PBEsol+DMFT predicts that NiIn2O4 in Imma has a largest screened d-shell local moment in the paramagnetic phase of 1.869 μ_B and a maximum equal-time d-shell moment of 1.905 μ_B. PBEsol+DMFT gives Co4PdCu in P-6 (under uniaxial strain of +0.8% in the [11-20] direction) a largest screened d-shell local moment in the paramagnetic phase of 1.172 μ_B, a maximum equal-time d-shell moment of 1.714 μ_B and a m*/m_band of 3.042. PBEsol+DMFT predicts that VS2H in R3m (lattice fixed to that of TaS2H) has a largest screened d-shell local moment in the paramagnetic phase of 0.086 μ_B and a maximum equal-time d-shell moment of 1.747 μ_B. PBEsol+DMFT gives Cr5B3 in I4/mcm (-1.5% biaxial strain parallel to (001)) a largest screened d-shell local moment in the paramagnetic phase of 0.183 μ_B, a maximum equal-time d-shell moment of 1.889 μ_B and a m*/m_band of 1.235. PBEsol+DMFT gives VZn5Ag2 in I4/mmm a largest screened d-shell local moment in the paramagnetic phase of 1.555 μ_B, a maximum equal-time d-shell moment of 2.531 μ_B and a m*/m_band of 2.350. PBEsol+DMFT predicts that FeCo3 in P4/mmm has a largest screened d-shell local moment in the paramagnetic phase of 2.269 μ_B and a maximum equal-time d-shell moment of 2.595 μ_B. PBEsol+DMFT gives Ta2MoSe2Te4 in P3m1 a largest screened d-shell local moment in the paramagnetic phase of 0.103 μ_B, a maximum equal-time d-shell moment of 1.804 μ_B and a m*/m_band of 1.012. PBEsol+DMFT gives NbCrN in P4/nmm (under uniaxial strain of -0.5% in the [110] direction) a largest screened d-shell local moment in the paramagnetic phase of 0.131 μ_B, a maximum equal-time d-shell moment of 1.910 μ_B and a m*/m_band of 1.216. PBEsol+DMFT predicts that Fe3Cu in P6_3/mmc has a largest screened d-shell local moment in the paramagnetic phase of 1.509 μ_B, a maximum equal-time d-shell moment of 2.224 μ_B and a m*/m_band of 3.937. PBEsol+DMFT gives CoP2O6 in P-31m (on the lattice of CoAs2O6) a largest screened d-shell local moment in the paramagnetic phase of 2.949 μ_B and a maximum equal-time d-shell moment of 2.959 μ_B. PBEsol+DMFT gives SnMoS2Te2 in P-6m2 a largest screened d-shell local moment in the paramagnetic phase of 0.094 μ_B, a maximum equal-time d-shell moment of 1.797 μ_B and a m*/m_band of 1.066. PBEsol+DMFT gives MnFe3Pd3Ni in Pmm2 (+0.8% biaxial strain parallel to (001)) a largest screened d-shell local moment in the paramagnetic phase of 3.808 μ_B and a maximum equal-time d-shell moment of 3.919 μ_B. PBEsol+DMFT predicts that Mn4Co8SnPb3 in Pm-3m (under uniaxial strain of -0.8% in the [001] direction) has a largest screened d-shell local moment in the paramagnetic phase of 3.623 μ_B and a maximum equal-time d-shell moment of 3.755 μ_B. PBEsol+DMFT predicts that Ti2FeAuCo2Al2 in P-4m2 (+1.5% biaxial strain parallel to (001)) has a largest screened d-shell local moment in the paramagnetic phase of 0.760 μ_B, a maximum equal-time d-shell moment of 1.703 μ_B and a m*/m_band of 1.938. PBEsol+DMFT gives TiCo3Al5 in Imm2 a largest screened d-shell local moment in the paramagnetic phase of 0.106 μ_B, a maximum equal-time d-shell moment of 1.610 μ_B and a m*/m_band of 1.206. PBEsol+DMFT gives NbMnPt4Al2 in P4/mmm (lattice fixed to that of CrMnPt4Al2) a largest screened d-shell local moment in the paramagnetic phase of 3.561 μ_B and a maximum equal-time d-shell moment of 3.711 μ_B.